We ran DFT-r2SCAN on Y5Ac4Rh3Au3 [R3] and found that its mean atomic volume is 28 Å^3/atom. When trigonal W3P2Se6F6 [P321] is calculated with r²SCAN+rVV10, the net spin moment is 0.0 μB/atom.